Calculated properties

Compound, System, Method, Remark, "sum of the infrared intensities of their stretching vibrations after the step, for light polarized along the surface normal [km/mol]"
α-cristobalite SiO2(101) with 4.9 NH2 per nm², "those unreacted N-H bonds that were held in place (2 per cell) around the step N-H* + HfCl4 → N-HfCl3* + HCl, 1.6 nm² cell", finite-field PBEsol, not checked against measurements; one of several forms of this termination; the product may have lower forms; each bond is taken as a local mode, 11
hydroxylated (-111) face of monoclinic-phase HfO2 with singly coordinated OH at 2.3 nm⁻² and bridging OH at 2.3 nm⁻², "those unreacted O-H bonds that were held in place (4 per cell) around the step OH* + aniline → NHPh* + H2O, 1.3 nm² cell", finite-field PBEsol, not checked against measurements; the product may have lower forms; each bond is taken as a local mode, 72